Calculated properties

Calculations on the (100) surface of HfZrBi [Pnma] (11.2 Å film) with TASK yield a work function of 2.66 eV.

Calculations on a two-dimensional structure of RuInI₆ [C2] (layer number N = 1) with r2SCAN+D3(BJ) yield a work function of 5.71 eV.